HSE06 (VASP, on relaxed structures, hybrid on mesh: True) run on elementary B diffusion step along Si(+1)–O–Si(+4) at crossing 34 (164° Si–O–Si angle) of the +0.7%-strained model A Si(110)–SiO2 boundary finished: diffusion barrier = 0.94 eV
HSE06 run on Ge diffusing in amorphous SiO2 by the O-Si⁴⁺-O pathway (model B, site 110, Si-O-Si bond angles of 144° and 135°) finished: diffusion barrier = 0.14 eV
HSE06 (CP2K, on relaxed structures, arrangements: 3, auxiliary basis: admm-tz2p, spin orbit: False, test path: True) run on Si hopping along Si⁰-Ge(for Si³⁺)-O at a Si(001)/SiO2 interface, model A (entry 1: Si-Si 2.39 Å, Si-O-Si 118°) finished: diffusion barrier = 1.27 eV
HSE06 (VASP, on relaxed structures, arrangements: 3, test path: True) run on oxygen migration along the O–Si⁴⁺–O path in a-SiO2 (model D, site 60, Si–O–Si angles 127° and 130°) finished: diffusion barrier = 2.33 eV
HSE06 (CP2K, on relaxed structures, auxiliary basis: admm-tz2p, force limit: 0.015) run on Si migration along O-Si⁴⁺-O in amorphous SiO2 (model B, around site 110, Si-O-Si angles 144° and 135°) finished: diffusion barrier = 0.1 eV
HSE06 (VASP, on relaxed structures, arrangements: 3, test path: True) run on Ge jump along CH2–Si(IV)–CH2, with CH2 substituted for O, in model D of the SiO2/Si(110) interface (around site 6, Si–O–Si bond angles 127° and 123°) finished: diffusion barrier = 0.36 eV
PET-MAD (a learned potential) run on N jump along Si(+1)-Si(+1)-O in Si(111)/SiO2 interface model B (entry 25: 2.36 Å Si-Si bond, 134° Si-O-Si angle) finished: diffusion barrier = 5.48 eV
HSE06 (VASP, on relaxed structures, arrangements: 3, test path: True) run on atom of phosphorus moving across linkage 32 (Si²⁺-O-Si⁴⁺, bond angle of 157 degrees) in model A of the interface between Si(110) and SiO2 finished: diffusion barrier = 1.20 eV
r2SCAN (VASP, relaxed, force limit: 0.015, mesh: 1, spin orbit: False) run on Ge hopping along O-C(for Si⁴⁺)-O at a Si(110)/SiO2 interface, model A (around 12: Si-O-Si 131° and 129°) at +4.0% strain finished: diffusion barrier = 2.26 eV
HSE06 (CP2K, on relaxed structures, mesh: 1) run on Na moving from one O to the next past their shared Si⁴⁺ in model A of non-crystalline SiO2 (around site 40, with Si-O-Si angles of 128° and 128°) finished: diffusion barrier = 0.76 eV
r2SCAN (VASP, relaxed, arrangements: 3, force limit: 0.015, test path: True) run on O migration along NH–Ge–CH2 (NH and CH2 each substituting for O, Ge for Si⁴⁺) in amorphous SiO2 under -2.1% strain (model B, around site 1, Si–O–Si angles 117° and 130°) finished: diffusion barrier = 2.42 eV
HSE06 (CP2K, on a learned potential's structure, mesh: 2) run on interfacial Sb diffusion step in Si(110)/SiO2 (model C, entry 46, path Si⁰→Si²⁺→O, r(Si-Si) = 2.36 Å, θ(Si-O-Si) = 141°) finished: diffusion barrier = 0.51 eV
HSE06 (CP2K, on relaxed structures, cutoff ry: 1600, force limit: 0.035, spin orbit: False, test path: True) run on Si(0)-Si(+3)-O diffusion step of Ga at the (110)-oriented Si/SiO2 interface (structural model A, entry no. 34, 2.42 Å Si-Si bond, 143° Si-O-Si angle) finished: diffusion barrier = 1.68 eV
HSE06 (CP2K, on relaxed structures, arrangements: 3, test path: True) run on S migrating via a 140° Si⁴⁺-O-Si⁴⁺ linkage (across linkage 28) in model A of the amorphous SiO2 network finished: diffusion barrier = 0.78 eV
HSE06 run on S hopping along Si⁴⁺-N(for O)-Si⁴⁺ in amorphous SiO2, model B (across 1: Si-O-Si 114°) at -2.1% strain finished: diffusion barrier = 0.65 eV
HSE06 (VASP, on relaxed structures, arrangements: 3, force limit: 0.015) run on C moving from one O to the next past their shared Si⁴⁺ in model A of non-crystalline SiO2 (around site 79, with Si-O-Si angles of 137° and 138°) finished: diffusion barrier = 2.84 eV
PET-MAD (a learned potential) run on Si²⁺–O–Si³⁺ migration path of fluorine across bridge 8 (Si–O–Si = 135°) at the model C Si(110)–SiO2 interface (-1 charge state) finished: diffusion barrier = 1.61 eV
r2SCAN (VASP, on a learned potential's structure, repeats: 2x1x1, spin orbit: False) run on Se hopping along Si⁴⁺-N(for O)-Si⁴⁺ in amorphous SiO2, model B (across 1: Si-O-Si 114°) at -2.1% strain finished: diffusion barrier = 0.51 eV
HSE06 run on Si⁰→Si³⁺→O hop of arsenic in model C of the Si(110)/SiO2 interface (entry 40: Si-Si distance 2.34 Å, Si-O-Si angle 140°) finished: diffusion barrier = 1.59 eV
HSE06 (VASP, on relaxed structures, force limit: 0.015) run on F diffusion path Ge–O–Si³⁺ across bridge 13 (∠Si–O–Si = 137°) in Si(110)/SiO2 interface model D with Ge substituting for Si³⁺ and a net charge of -1 finished: diffusion barrier = 1.80 eV